Relaxed structures from a DFT study of the reaction RuF* → Ru* + F* on Ru/Si-terminated CsCl-type RuSi(110) precovered with 14.4 Ru per nm²

They can include metastable forms and reference structures, such as a clean host or a free molecule. Learned potentials proposed many of the starting structures, and made any amorphous part.

A slab (Ru46Si32), relaxed in rev-vdW-DF2 with the first 32 atoms held:
78
Lattice="10.1525 0 0 -3.3842 9.5719 0 0 0 25" pbc="T T F"
Ru 0.846 1.196 6
Si 3.384 1.196 6
Ru 5.922 1.196 6
Si 8.46 1.196 6
Si 0 3.59 6
Ru 2.538 3.59 6
Si 5.076 3.59 6
Ru 7.614 3.59 6
Ru -0.846 5.982 6
Si 1.692 5.982 6
Ru 4.23 5.982 6
Si 6.768 5.982 6
Si -1.692 8.375 6
Ru 0.846 8.375 6
Si 3.384 8.375 6
Ru 5.922 8.375 6
Si 0 0 8.072
Ru 2.538 0 8.072
Si 5.076 0 8.072
Ru 7.614 0 8.072
Ru -0.846 2.393 8.072
Si 1.692 2.393 8.072
Ru 4.23 2.393 8.072
Si 6.768 2.393 8.072
Si -1.692 4.786 8.072
Ru 0.846 4.786 8.072
Si 3.384 4.786 8.072
Ru 5.922 4.786 8.072
Ru -2.538 7.179 8.072
Si 0 7.179 8.072
Ru 2.538 7.179 8.072
Si 5.076 7.179 8.072
Ru 0.822 1.22 10.11
Si 3.373 1.181 10.125
Ru 5.909 1.206 10.143
Si 8.453 1.176 10.121
Si 0.005 3.609 10.122
Ru 2.55 3.581 10.144
Si 5.088 3.607 10.131
Ru 7.638 3.568 10.123
Ru -0.838 5.977 10.097
Si 1.675 5.971 10.12
Ru 4.204 5.996 10.116
Ru 0.878 8.36 10.115
Si 3.4 8.389 10.123
Ru 5.914 8.381 10.1
Si 6.779 5.998 10.17
Si -1.701 8.363 10.173
Ru 2.563 0.037 12.087
Ru 5.89 4.743 12.105
Ru 7.615 7.174 12.115
Ru -0.835 2.381 12.168
Ru 4.228 2.388 12.231
Ru 0.811 4.809 12.163
Ru 2.541 7.171 12.166
Ru 4.263 9.551 12.166
Si 1.686 2.382 12.251
Si 6.783 2.396 12.254
Si 3.379 4.784 12.252
Si 8.409 4.823 12.314
Si 5.138 7.148 12.31
Si -0.056 7.208 12.314
Si -3.339 9.517 12.311
Si 1.68 9.544 12.253
Ru 1.015 1.119 14.179
Ru 6.025 1.104 14.154
Ru 7.443 3.647 14.197
Ru 2.391 3.676 14.168
Ru 4.312 5.866 14.178
Ru -0.816 5.952 14.194
Ru 5.861 8.409 14.197
Ru 0.685 8.537 14.198
Ru 8.594 1.333 14.387
Ru -0.147 3.46 14.378
Ru 1.75 6.18 14.384
Ru 3.284 8.216 14.381
Ru 3.509 1.401 14.511
Ru 4.972 3.468 14.454
